{"formula": "amorphous InGaZnO_x (In/Ga/Zn molar ratio 1/2/1)", "case": "O atom (bonded to 1 In and 2 Ga at 1.83 to 2.13 Å), pristine structure from quench run 3", "xc": "LAK on r²SCAN geometries", "remark": "such values missed their lab check; a learned potential made the glass", "¹⁷O C_Q [MHz]": 3.21}
{"formula": "a-InGaZnO4", "case": "O atom (bonded to 1 In, 1 Ga and 1 Zn; 3.76 Å from the defect) at interstitial H (charge -1; as H on metal; nearest metals In at 1.9 Å, In at 2.0 Å, Zn at 3.3 Å, Zn at 3.3 Å and Ga at 3.3 Å)", "xc": "r²SCAN", "remark": "such values missed their lab check; a learned potential made the glass; usually not the lowest form at this charge", "¹⁷O C_Q [MHz]": 6.07, "electric-field-gradient (EFG) asymmetry η": 0.62}
{"formula": "amorphous In-Ga-Zn oxide (In:Ga:Zn = 2:1:2)", "case": "O atom (bonded to 2 In and 1 Zn; 3.53 Å from the defect) at interstitial H (charge +1; as a hydroxyl; nearest metals In at 2.6 Å, Zn at 2.7 Å, In at 2.7 Å, In at 2.7 Å and In at 2.8 Å)", "xc": "r²SCAN", "remark": "such values missed their lab check; a learned potential made the glass", "¹⁷O C_Q [MHz]": 4.91, "electric-field-gradient (EFG) asymmetry η": 0.38}
{"formula": "amorphous InGaZnO_x (In/Ga/Zn molar ratio 4/2/3)", "case": "O atom (bonded to 4 In; 3.17 Å from the defect) at an O vacancy holding two H (charge +2; as one H on metal and a hydroxyl; the missing O was bonded to 3 In; nearest metals In at 2.0 Å, In at 2.2 Å, In at 2.2 Å, Ga at 3.0 Å and Zn at 3.1 Å)", "xc": "r²SCAN", "remark": "such values missed their lab check; a learned potential made the glass", "¹⁷O C_Q [MHz]": 2.76, "electric-field-gradient (EFG) asymmetry η": 0.46}
{"formula": "amorphous InGaZnO_x (In/Ga/Zn molar ratio 2/1/1)", "case": "O atom (bonded to 2 In and 1 Zn at 1.95 to 2.16 Å), pristine structure from quench run 3", "xc": "r²SCAN", "remark": "such values missed their lab check; a learned potential made the glass", "¹⁷O C_Q [MHz]": 2.13, "electric-field-gradient (EFG) asymmetry η": 0.18}
{"formula": "amorphous InGaZnO_x (In/Ga/Zn molar ratio 1/3/2)", "case": "O atom (bonded to 2 In, 1 Ga and 1 Zn; 3.76 Å from the defect) at interstitial H (charge -1; as a hydroxyl; nearest metals Zn at 2.4 Å, In at 2.7 Å, In at 2.8 Å, Ga at 2.8 Å and Ga at 3.0 Å)", "xc": "LAK on r²SCAN geometries", "remark": "such values missed their lab check; a learned potential made the glass; it may ionize in a larger cell; metals trap two of the electrons, and in HSE06 such forms are almost never as stable as charge +1; the sign means little, as η is near 1", "¹⁷O C_Q [MHz]": -2.86}
{"formula": "amorphous InGaZnO_x (In/Ga/Zn molar ratio 10/1/1)", "case": "O atom (bonded to 1 In and 2 Ga at 1.90 to 2.08 Å), pristine structure from quench run 3", "xc": "r²SCAN", "remark": "such values missed their lab check; a learned potential made the glass", "¹⁷O C_Q [MHz]": 4.02, "electric-field-gradient (EFG) asymmetry η": 0.43}